First-principles data

Task: estimate the r2SCAN+rVV10 result for OsGa3 (P4_2/mnm).
Answer: volume per atom 18 Å³ per atom